formula	symmetry	system	method	remark	result
hexagonal La2O3	-	Sb substituting for La (Sb_{La}), spin-1/2 center with charge -1, near-Cs symmetry	DD-PBE0 on HSE06 geometries	this charge is never the stable one	net spin on all the La atoms 0.11 electrons; net spin on all the O atoms 0.42 electrons; net spin on all the Sb atoms 0.47 electrons
GaF3(01-12) (6-fold coordinated site)	-	reaction Ga(NMe2)2* + F* + Ga(NMe2)3(g) → Ga(NMe2)3* + GaF(NMe2)2(g) at a top Ga atom (originally bonded to 6 F), 2.01 nm^2 surface supercell	RPBE//r²SCAN+rVV10	not checked against measurements; a state may be metastable	reaction energy of the ligand's uptake -0.54 eV
reaction Ir(CH2CHCH2)(CO)3(g) + 19/4 O2(g) → Ir(s) + 6 CO2(g) + 2 H2(g) + 1/2 H2O(g)	-	-	optB88-vdW//rev-vdW-DF2	this method missed its lab check, putting depositions too far uphill	electronic reaction energy -20.81 eV; reaction free energy with each gas at 1 bar (200 °C) -22.18 eV; reaction free energy with each gas at 1 bar (300 °C) -22.43 eV; reaction free energy with each gas at 1 bar (400 °C) -22.68 eV
clean m-HfO2(-111)	-	surface Hf atom (bonded to 5 O, and to Cl of the adsorbate; 0.7 Å below the adsorbate-free surface's top heavy atom) beside the adsorbed product of the step SiCl3* → SiCl2* + Cl* (earlier: Si2Cl6 dissociates at its bond to SiCl3; SiCl3 = trichlorosilyl), areal coverage of 0.76 per square nanometer	PBEsol ΔSCF on r²SCAN+rVV10 geometries	its lab check passed, but had no case like this; the product may have lower forms; less sure for a transition metal in a compound	core-level Hf 4f7/2 binding-energy shift (relative to the substrate's own line) -0.14 eV
amorphous indium-gallium oxide (2:1 In:Ga)	-	In atom (bonded to 5 O at 2.08 to 2.27 Å), pristine, quenched model 3	HSE06 on r²SCAN geometries	such values missed their lab check, which had only other elements; a learned potential made the glass	quadrupole coupling C_Q of ¹¹⁵In 354 MHz
gaseous Fe(CO)3(PF3)	-	name: tricarbonyl(trifluorophosphine)iron	ωB97X-D3(BJ)	a ground state's spin is unsure	shortest Fe-C distance (center to ligand) 1.836 Å; longest Fe-C distance (center to ligand) 1.865 Å; Fe-P distance 2.122 Å; smallest C-Fe-C angle 100 degrees; largest C-Fe-C angle 151 degrees; smallest C-Fe-P angle 96 degrees
gaseous RuCl2Br	-	name: bromodichlororuthenium	binary-encounter-Bethe (BEB) theory on G0W0 levels//ωB97X-D3(BJ)	not checked against measurements	electron-impact ionization rate coefficient (Maxwellian electrons, kT = 2 eV) 4.1e-16 m³/s; electron-impact ionization rate coefficient (Maxwellian electrons, kT = 3 eV) 3.6e-15 m³/s; electron-impact ionization rate coefficient (Maxwellian electrons, kT = 5 eV) 2.4e-14 m³/s; electron-impact ionization rate coefficient (Maxwellian electrons, kT = 10 eV) 1.2e-13 m³/s
dissociation of adsorbed CO into C* and O* on Si-terminated NbSi2(10-12) precovered with 13.7 Si atoms nm⁻²	-	cell cross-section 1.53 nm^2	rev-vdW-DF2	this method missed its lab check on clean surfaces' barriers; the surface itself rearranges; the layer has a lower arrangement that the search missed	activation barrier from the adsorbed reactant 0.84 eV
amorphous indium-zinc oxide (5:1 In:Zn)	-	In atom (neighbours O at 2.05, 2.06, 2.15, 2.15 and 2.24 Å; nearest metal In at 3.20 Å; 2.44 Å from the defect) at an O vacancy (charge +2; the missing O was bonded to 2 In and 2 Zn; nearest metals Zn at 2.3 Å, In at 2.4 Å, In at 2.4 Å, Zn at 2.7 Å and In at 3.8 Å)	HSE06 on r²SCAN geometries	such values missed their lab check, which had only other elements; a learned potential made the glass	quadrupole coupling C_Q of ¹¹⁵In 380 MHz; field-gradient asymmetry η 0.73
bare Rh(111)	-	ordered monolayer of the alkyne C14H26 (R-C≡CH → RCC* + ½ H2, R = dodecyl), 5.36 molecules per nm², 1 per cell	rev-vdW-DF2	this kind of calculation missed its lab check; such changes were mostly too negative	change in work function on coating -1.53 eV
reorganized form of the bare monoclinic ZrO2 (001) facet after HBr adsorption to a coverage of 2.8 nm⁻²	-	reaction HBr(g) → HBr(surface, split or whole), 1.07 nm^2 surface supercell	rev-vdW-DF2//r²SCAN+rVV10	not checked against measurements; a rebuilt layer, which a real surface needn't reach	mean reaction energy (from zero up to this coverage) -1.89 eV; mean reaction energy (from 0.9 per nm² up to this coverage) -1.55 eV
Si(100)-(2×1), with one NH2 and one H on each dimer, and every NH2 on the same side of the row	-	etch step (*Si)2(*SiH)Si(NH2) + HF(g) + HF(g) → (*Si)2(*SiH)SiF + HF(g) + NH3(g) (HF replacing NH2, with a second HF as the proton's relay), 1.18 nm² cell	r²SCAN+rVV10	this method missed its lab check on barriers; a higher saddle may lie on the way; the saddle covers only a later part of the step; the saddle covers only part of the step	reverse barrier (from the adsorbed products) 0.26 eV
Sn-doped polar orthorhombic Hf0.5Zr0.5O2 (Pca2₁) with Sn on 6.25% of cation sites	-	(001)-oriented film at -2% epitaxial strain, biaxial, one Hf15Zr15Sn2O64 special quasirandom structure, uniform switching in which polar layers become spacers and vice versa	r²SCAN	the same calculation in r2SCAN+rVV10 missed its lab check; real films switch at far lower fields	intrinsic coercive field from the path's steepest slope (forward) 15.5 MV/cm; intrinsic coercive field from the path's steepest slope (backward) 15.4 MV/cm
amorphous oxide with a metal composition of In:Ga:Zn = 1:1:2	-	Ga atom (bonded to 4 O; 3.81 Å from the defect) at an O vacancy holding one H (charge +1; as H on metal; the missing O was bonded to 1 Ga and 3 Zn; nearest metals Zn at 1.8 Å, Zn at 1.8 Å, Zn at 2.2 Å, Ga at 2.7 Å and Zn at 3.3 Å)	r²SCAN	such values missed their lab check; a learned potential made the glass; the sign means little, as η is near 1	quadrupole coupling C_Q of ⁷¹Ga -18.7 MHz; field-gradient asymmetry η 0.90
rutile (O2Ti)	-	complex of F substituting for O and Al substituting for Ti (F_{O}–Al_{Ti}), q = +1, S = 1/2, approximately C1 symmetry	r²SCAN on HSE06 geometries	-	net spin on all the Al atoms -0.01 electrons; net spin on all the F atoms 0.00 electrons; net spin on all the O atoms 1.07 electrons; net spin on all the Ti atoms -0.06 electrons
Mo2C	Pbcn	Os on C's site, rich limits set by the pure elements or spontaneous vacancies, ignoring other compounds	r²SCAN	not checked against measurements	solution energy (Mo-rich, Os from bulk Os) 5.07 eV; solution energy (C-rich, Os from bulk Os) 5.58 eV